## clean W(110) surface, H2O adsorbed on a full inhibitor layer of benzenethiol (bound by PhSH → C6H5S* + ½ H2; 2.0 per nm²), in-plane cell area 1.48 nm²
r2SCAN+rVV10 results
nearest-neighbour distance from the molecule's O to surface H: 2.29 angstrom
net Bader charge of the adsorbed molecule: -0.04 e

## GaN(0001) slab in which three of every four top gallium atoms carry OH and the fourth carries H2O, RuO4 adsorbed, in-plane cell area 1.05 nm²
r2SCAN+rVV10 results
remark: the polar slab has an unscreened field; the slab has a lower form
nearest-neighbour distance from the molecule's O to surface H: 2.10 angstrom
net Bader charge of the adsorbed molecule: -0.04 e

## native oxide of molybdenum, modeled as amorphous MoO3 with 4.1 OH per nm², H2O adsorbed on a full inhibitor layer of pyridine (bound by pyridine → C5H4N* + H*; 2.0 per nm²), in-plane cell area 1.46 nm²
r2SCAN+rVV10 results
remark: a structure isn't fully relaxed; its electronic state is in doubt; one patch of a glass that a learned potential made
nearest-neighbour distance from the molecule's O to surface H: 1.56 angstrom
nearest-neighbour distance from the molecule's H to surface O: 1.77 angstrom
net Bader charge of the adsorbed molecule: 0.03 e

## Si(100)-2×1 fully covered by H–Si–Si–OH dimers with the same orientation along the row, methoxo(methyl)bis(methylcyclopentadienyl)hafnium adsorbed, in-plane cell area 1.18 nm²
r2SCAN+rVV10 results
nearest-neighbour distance from the molecule's O to surface H: 1.74 angstrom
percentage elongation of the most stretched Hf-O bond of the adsorbate: 4 %

## amorphous Si3N4 with 4.3×10¹⁴ cm⁻² NH2 and 4.3×10¹⁴ cm⁻² NH, tris(acetylacetonato)iridium adsorbed, in-plane cell area 2.33 nm²
r2SCAN+rVV10 results
remark: one patch of a glass that a learned potential made; the slab has a lower form
nearest-neighbour distance from the molecule's O to surface H: 2.24 angstrom
net Bader charge of the adsorbed molecule: -0.04 e